Calculated properties

gaseous Pt(O2CH), name: (formato)platinum by ωB97M-V without VV10//ωB97X-D3(BJ) (remark: not checked against measurements) -> mean electronic polarisability at zero frequency 7.37 Å^3
gaseous SnCl3I, name: trichloroiodotin by ωB97M-V without VV10//ωB97X-D3(BJ) (remark: not checked against measurements) -> mean electronic polarisability at zero frequency 17.0 Å^3
gaseous BMe(AsH3), name: (arsine)(methyl)boron by ωB97M-V without VV10//ωB97X-D3(BJ) (remark: not checked against measurements; a ground state's spin is unsure) -> mean electronic polarisability at zero frequency 11.8 Å^3
gaseous SiF3(NiPr2), name: (diisopropylamino)trifluorosilane by ωB97M-V without VV10//ωB97X-D3(BJ) (remark: not checked against measurements) -> mean electronic polarisability at zero frequency 15.3 Å^3
gaseous Te(OH), name: hydroxotellurium by ωB97M-V without VV10//ωB97X-D3(BJ) (remark: not checked against measurements) -> mean electronic polarisability at zero frequency 6.66 Å^3
gaseous FeCl2(CO)4, name: tetracarbonyldichloroiron by ωB97M-V without VV10//ωB97X-D3(BJ) (remark: not checked against measurements) -> mean electronic polarisability at zero frequency 16.5 Å^3
gaseous Cu(OMe), name: methoxocopper by ωB97M-V without VV10//ωB97X-D3(BJ) (remark: not checked against measurements) -> mean electronic polarisability at zero frequency 6.67 Å^3
gaseous SnCl3(OCH2CF3), name: trichloro(2,2,2-trifluoroethoxo)tin by ωB97M-V without VV10//ωB97X-D3(BJ) (remark: not checked against measurements) -> mean electronic polarisability at zero frequency 16.0 Å^3